Computed values

Calculations on Ge₂Ga₂Te₅ (space group No. 160) (biaxially strained by +1.5% in the (0001) plane, cell otherwise fixed) with rev-vdW-DF2 yield a mean nearest-neighbor separation of 2.831 Å and a shortest center-to-vertex distance in the Ge coordination polyhedron of 2.813 Å. Calculations on CaVPbO₅ (space group No. 12) with PBE+U yield a lattice constant a of 12.49 Å, a unit-cell edge length b of 5.703 Å, a c of 6.748 Å and a conventional-cell β of 107.6 °. With PBEsol, we obtain for In5Al2P2As5 (space group R3m) a ΔE_f of -0.25 eV/atom. Calculations on Sc₂InAlN₄ (space group No. 123) with PBEsol yield a B_0 of 201 GPa. With PBE, we obtain for Ga₂AlSb₃ (space group No. 156) a B_0 of 46 GPa. Calculations on Nd₂Co₁₂P₇ (space group No. 174) with PBE yield a ΔE_f of -0.76 eV/atom. Calculations on GaAl₂BAs₄ (space group No. 8) (+0.8% uniaxial strain parallel to [100]) with r²SCAN yield a m_h* (harmonic average over directions) of 0.231 m_0, an E_strained − E_unstrained of 0.553 meV per atom and a uniaxial tensile stress (negative in compression) of 1.078 GPa. With RPBE+D3, we obtain for ordered Mg₀.₅Zn₀.₅Se (space group No. 156) (+2.25% uniaxial strain parallel to [112̄0]) an electron effective mass of 0.14 m_0.